Simulation summary

At the DFT-r2SCAN level, a defect pair of a substitutional O impurity at the C site and a substitutional N impurity at the C site in 4H-SiC [P63mc, no. 186] (C(h)–C(h) pair, M = 0 μB (q = +3), M = 1 μB (q = +2)) (remark: the pair isn't bound at some charges; such values missed their lab check) shows a reorganisation energy λ for q = +3, starting at the q = +2 equilibrium geometry of 1.10 eV, a Huang-Rhys parameter for charge state +3, from the relaxed geometry of charge state +2 of 22, an effective harmonic phonon energy of the q = +3 potential energy curve in the +3/+2 configuration coordinate diagram of 48 meV, a reorganisation energy λ for q = +2, starting at the q = +3 equilibrium geometry of 0.46 eV, a Huang-Rhys parameter for charge state +2, from the relaxed geometry of charge state +3 of 9.0 and an effective harmonic phonon energy of the q = +2 potential energy curve in the +3/+2 configuration coordinate diagram of 44 meV.

At the HISS level, interstitial Mo in α-Al2O3 [R-3c] (net spin 1 μB at charge +5 and 2 μB at charge +4) (remark: the same atoms are lower as another defect; an unsure charge correction; such values missed their lab check) shows a reorganisation energy λ for q = +5, starting at the q = +4 equilibrium geometry of 1.15 eV, a Huang-Rhys parameter for charge state +5, from the relaxed geometry of charge state +4 of 13, an effective harmonic phonon energy of the q = +5 potential energy curve in the +5/+4 configuration coordinate diagram of 79 meV, a reorganisation energy λ for q = +4, starting at the q = +5 equilibrium geometry of 1.19 eV, a Huang-Rhys parameter for charge state +4, from the relaxed geometry of charge state +5 of 14 and an effective harmonic phonon energy of the q = +4 potential energy curve in the +5/+4 configuration coordinate diagram of 80 meV.

At the DD-r2SCAN level, a defect pair of interstitial Cu and a substitutional B impurity at the Si site in low quartz (SiO2) (net magnetization 0 μB (q = 0), 1 μB (q = -1)) (remark: one charge is never the lowest (negative U); such values missed their lab check) shows a reorganisation energy λ for q = 0, starting at the q = -1 equilibrium geometry of 3.29 eV, a Huang-Rhys parameter for charge state 0, from the relaxed geometry of charge state -1 of 84, an effective harmonic phonon energy of the q = 0 potential energy curve in the 0/-1 configuration coordinate diagram of 36 meV, an effective harmonic phonon energy of the q = -1 potential energy curve in the 0/-1 configuration coordinate diagram of 33 meV and an emission linewidth at 0 K for hole capture by the -1 charge state of 0.77 eV.